{"compound": "Al₂LaBaGe", "space_group": "No. 63", "method": "DFT-r2SCAN", "Al 3p orbital occupancy per atom": 2.2, "EF-referenced center of mass of the occupied Al 3p partial DOS [eV]": -2.27, "Ge 4s orbital occupancy per atom": 1.5, "EF-referenced center of mass of the occupied Ge 4s partial DOS [eV]": -8.21, "Ge 4p orbital occupancy per atom": 3.6, "EF-referenced center of mass of the occupied Ge 4p partial DOS [eV]": -1.95}
{"compound": "GaAuCuMg", "space_group": "No. 216", "method": "DFT-r2SCAN", "cell volume per atom [A^3/atom]": 15.4}
{"compound": "Pd₆HfLi", "space_group": "No. 123", "method": "DFT-r2SCAN", "ΔHf [eV/atom]": -0.58}
{"compound": "InK₂RbBr₄", "space_group": "No. 10", "method": "DFT-HSE06", "computed band gap [eV]": 3.94}